{"compound": "AgZnGaSe3", "space_group": "C2221", "method": "DD-r2SCANH with spin-orbit coupling", "excess of the smallest direct bandgap over the fundamental bandgap at the DD-r2SCANH level [eV]": 0.00}
{"compound": "perovskite SrBiO3", "method": "r2SCAN", "bulk modulus B0 [GPa]": 122}